Computed values

TASK on r2SCAN geometries run on β-Ga2O3:Mo (C2/m) with [Mo] = 1.6×10²¹ cm⁻³ (4.17% of the Ga sites), periodic array of neutral dopants, site beside 6 O, at the undoped r2SCAN lattice, no spin-orbit coupling (remark: not checked against measurements) finished: calculated mean energy of the lowest majority-spin Mo d level in the gap (above the valence band edge) = 2.52 eV, calculated bottom of the lowest majority-spin Mo d level in the gap (above the valence band edge) = 2.49 eV, calculated top of the lowest majority-spin Mo d level in the gap (above the valence band edge) = 2.54 eV, filling of the lowest majority-spin Mo d level in the gap = 100 %, share on Mo of the lowest majority-spin Mo d level in the gap = 82 %
LAK on r2SCAN geometries run on Mo-doped β-Ga2O3 (C2/m, 2.5% of Ga sites substituted, 9.5×10²⁰ cm⁻³), periodic array of neutral dopants, site beside 6 O, at the undoped r2SCAN lattice, no spin-orbit coupling (remark: not checked against measurements) finished: calculated mean energy of the lowest majority-spin Mo d level in the gap (above the valence band edge) = 2.21 eV, calculated bottom of the lowest majority-spin Mo d level in the gap (above the valence band edge) = 2.20 eV, calculated top of the lowest majority-spin Mo d level in the gap (above the valence band edge) = 2.22 eV, filling of the lowest majority-spin Mo d level in the gap = 100 %, share on Mo of the lowest majority-spin Mo d level in the gap = 82 %